{"compound": "2H-SiC", "space_group": "P63mc", "method": "DFT (LDA)", "calculated VBM–CBM gap [eV]": 2.2, "measured": "band gap = 3.3 eV (2H, indirect)"}
{"compound": "Y2ScInF12", "space_group": "I-42m", "method": "DFT (LDA)", "remark": "doubtful: it includes the strain energy of another functional's geometry", "alloy formation enthalpy from the C2 parent compounds YScF6 and YInF6 [meV/atom]": -3.258}
{"compound": "Li2TaNbO6", "space_group": "#148", "method": "DFT-PBEsol", "volume [A^3/atom]": 11}
{"compound": "barium zirconium oxide", "space_group": "#140", "system": "substitutional antimony on the zirconium site (Sb_Zr), 1 in 6", "method": "DFT (r2SCAN)", "substitutional energy [eV]": 7.8}
{"compound": "C16 Zr2Ni", "space_group": "I4/mcm", "method": "PW91", "D(E) averaged from about 0.4 eV below to about 0.4 eV above E_F [states/eV per atom]": 1.175}
{"compound": "Ga2Al3Sb5", "space_group": "C2", "system": "Si substituting for Ga, 1 in 6", "method": "DFT (r2SCAN)", "remark": "doubtful", "substitutional energy [eV]": 1.7}
{"compound": "hafnium zirconate", "space_group": "#7", "system": "substitutional lanthanum on the zirconium site (La_Zr), 1 in 4", "method": "DFT (r2SCAN)", "a-axis lattice constant [Å]": 5.221, "unit-cell parameter b [Å]": 5.248, "unit cell dimension c [Å]": 5.447, "average of the 7 shortest interatomic distances from the doping site [Å]": 2.417, "change in average atomic volume [%]": 6.025}
{"compound": "GaB3Sb4", "space_group": "#215", "method": "MACE-MPA-0 (machine-learned potential)", "Vickers hardness (empirical model) [GPa]": 5.708, "polycrystalline longitudinal sound velocity [km s⁻¹]": 4.861, "transverse elastic wave velocity in the polycrystal [km s⁻¹]": 2.536, "elastic-constant Debye temperature T_D [K]": 307.1}